DFT results

Ag2TlNbO4 (I-42m) | MS-PBEl | volume per atom 17.5 A^3/atom
C16H11IO (P1) | rVV10 | volume per atom 10.8 A^3/atom
Ti3W3Al2C4 (P3m1) | PBEsol | volume per atom 12.0 A^3/atom
Sn2Ge2Si3 (R3m), ε_biax = -1.6% in the (0001) plane | SevenNet-l3i5 (machine-learned potential) | volume per atom 24.8 A^3/atom